Simulation summary

HSE06 on r2SCAN geometries predicts that a Zn atom (bonded to 3 O and 1 H; to 4 O without the defect; 1.71 Å from the defect) at an O vacancy holding one H (charge +1; as H on metal; the missing O was bonded to 4 Zn; nearest metals Zn at 1.9 Å, Zn at 2.0 Å, Zn at 2.1 Å, Zn at 3.1 Å and Zn at 3.1 Å) in amorphous In-Zn mixed oxide with a molar In-to-Zn ratio of 1:5 (remark: such values missed their lab check; a learned potential made the glass; the sign means little, as η is near 1) has a zinc-67 quadrupolar coupling C_Q of -13.1 MHz. HSE06 on r2SCAN geometries gives a Zn atom (bonded to 4 O; 3.63 Å from the defect) at an O vacancy holding two H (charge 0; as two H on metals; the missing O was bonded to 1 Ga and 3 Zn; nearest metals Ga at 1.7 Å, Zn at 2.2 Å, Zn at 2.4 Å, Zn at 2.5 Å and Zn at 3.3 Å) in amorphous Ga-Zn oxide (Ga:Zn = 1:2) (remark: such values missed their lab check; a learned potential made the glass; includes a lasting rearrangement of the glass) a zinc-67 quadrupolar coupling C_Q of -11.7 MHz.